monoclinic Li₂Ga₇ (space group No. 8) by a fit to the RPA's screening (on r2SCAN's bands) → inverse range of the dielectric screening 1.17 Å⁻¹
orthorhombic BaBS₃ (space group No. 58) by a fit to the RPA's screening (on r2SCAN's bands) → inverse range of the dielectric screening 1.18 Å⁻¹
cubic ordered Mg₀.₇₅Hg₀.₂₅Te (space group No. 215) by a fit to the RPA's screening (on r2SCAN's bands) → inverse range of the dielectric screening 1.09 Å⁻¹
tetragonal Hf₃GeO₈ (space group No. 121) by a fit to the RPA's screening (on r2SCAN's bands) → inverse range of the dielectric screening 1.51 Å⁻¹
monoclinic Ca₂ZrO₄ (space group No. 12) by a fit to the RPA's screening (on r2SCAN's bands) → inverse range of the dielectric screening 1.35 Å⁻¹
orthorhombic ZnAl₂GeN₄ (space group No. 31) by a fit to the RPA's screening (on r2SCAN's bands) → inverse range of the dielectric screening 1.40 Å⁻¹
MgZn3Te4 (space group I-42m) by a fit to the RPA's screening (on r2SCAN's bands) → inverse range of the dielectric screening 1.15 Å⁻¹
Zn3In2Te6 (space group C2) by a fit to the RPA's screening (on r2SCAN's bands) → inverse range of the dielectric screening 1.14 Å⁻¹
monoclinic strontium dialuminate (space group No. 15) by a fit to the RPA's screening (on r2SCAN's bands) → inverse range of the dielectric screening 1.36 Å⁻¹
hexagonal C3S (space group No. 186) by a fit to the RPA's screening (on r2SCAN's bands) → inverse range of the dielectric screening 1.41 Å⁻¹
tetragonal Cu₂GaAlSe₄ (space group No. 82) by a fit to the RPA's screening (on r2SCAN's bands) → inverse range of the dielectric screening 1.22 Å⁻¹
tetragonal ordered Ga₀.₇₅Al₀.₂₅P (space group No. 121) by a fit to the RPA's screening (on r2SCAN's bands) → inverse range of the dielectric screening 1.23 Å⁻¹
β-Ge3N4 (space group P63/m) by a fit to the RPA's screening (on r2SCAN's bands) → inverse range of the dielectric screening 1.38 Å⁻¹
rhombohedral ScSbSe₃ (space group No. 160) by a fit to the RPA's screening (on r2SCAN's bands) → inverse range of the dielectric screening 1.22 Å⁻¹
HfSnO4 (space group P2/c) by a fit to the RPA's screening (on r2SCAN's bands) → inverse range of the dielectric screening 1.46 Å⁻¹